{"compound": "RbBF4", "space_group": "I41/amd", "method": "an optimally tuned hybrid with spin-orbit coupling", "calculated Eg [eV]": 14.23}
{"compound": "rhombohedral potassium lithium bismuth oxide (KLi6BiO6)", "space_group": "R-3m", "method": "DFT (PBE)", "calculated Eg [eV]": 1.56}